MoIr2Al8 (space group Immm), 193Ir Mössbauer parameters
functional: r²SCAN
quadrupole splitting (Ir): 2.73 mm/s
field gradient Vzz (Ir): 15.3 ×10²¹ V/m²
field gradient's asymmetry (Ir): 0.99

EuAu2 (space group Imma)
functional: r2SCAN+U
Curie temperature: 25 K

Pb2PdBr6 (space group P21/c)
functional: r2SCAN+SOC
remark: The undoped crystal's own electrons and holes change the coefficient by 10 μV/K or more up to 10¹⁸ per cm³ at 900 K, and the second set's often at heavier doping and lower temperature too. Those values hang on the gap, and on giving electrons and holes the same relaxation time. r2SCAN usually makes a gap too narrow. HSE06 gives these bands a gap of 2.34 eV
undoped Seebeck coefficient with scattering by density of states (600 K): -105 μV/K
undoped Seebeck coefficient with scattering by density of states (900 K): 57 μV/K

antiperovskite Mn3RhN (space group Pm-3m)
functional: r2SCAN+SOC
magnetic anisotropy constant: -0.39 MJ/m³
magnetic anisotropy energy: -0.049 meV per magnetic atom

CrVO4-type indium vanadate, interstitial O (O_i), in the growth that favours it most
functional: r2SCAN with HSE06 band edges
formation energy with Fermi level at valence band top (charge +2): 0.89 eV

Cs3NpS4 (space group Cmmm)
functional: r2SCAN+rVV10 shifted to the HSE06 gap
direct absorption at 589 nm: 13 per μm

Sc4PtCu2Zn (space group R-3m)
functional: r²SCAN
field gradient Vzz (Pt): 0.86 ×10²¹ V/m²
field gradient's asymmetry (Pt): 0.00

Ba2YTaO6 (barium yttrium tantalate) (space group Fm-3m), N incorporated on the O sublattice (N_O)
functional: r2SCAN with HSE06 band edges
remark: further charges may be stable; The perfect crystal gains by a distortion that a defect or a carrier set off in another calculation, so it is probably unstable at 0 K, and these numbers are for the undistorted form
transition level above valence band (+3/+2): 0.79 eV

CoMnWO6 (space group P-31c)
functional: r²SCAN
Curie temperature: 144 K
mean field temperature: 204 K
Curie Weiss temperature: -231 K
magnon bandwidth: 39 meV

CdZnO2 (space group Pmn21)
functional: r²SCAN
electron polaron mass: 0.12 m_e

Hf4IrCu (space group P4/mmm)
functional: r²SCAN
field gradient Vzz (Ir): -9.80 ×10²¹ V/m²
field gradient's asymmetry (Ir): 0.00
quadrupole coupling size (Ir): 193 MHz
highest NQR line (Ir): 96.7 MHz

Sr3P2 (strontium phosphide) (space group Ia-3), at 300 K
functional: r2SCAN+rVV10
median free path (heat carriers): 81 nm
median lifetime (heat carriers): 31 ps